At the rev-vdW-DF2 level, the band of the O-H stretch of OH bonded to Si (one mode per cell) at the reacting site before the step O-H* + HfCl4 → O-HfCl3* + HCl on dried amorphous SiO2, with strained, exposed Si and 1.4 free OH per nm² (1.5 nm² cell) (remark: such values missed their lab check in r2SCAN+rVV10; one small patch, and a learned potential made the glass) shows a harmonic wavenumber of 3715 cm-1.

At the LAK on r2SCAN geometries level, an O atom (bonded to 2 In, 1 Ga and 1 Zn; 2.58 Å from the defect) at an O vacancy holding one H (charge +1; as H on metal; the missing O was bonded to 2 In and 2 Zn; nearest metals In at 2.0 Å, Zn at 2.2 Å, Zn at 2.2 Å, In at 2.6 Å and Zn at 3.2 Å) in amorphous form of InGaZnO4 (remark: such values missed their lab check; a learned potential made the glass) shows a quadrupole coupling C_Q of ¹⁷O of -2.43 MHz.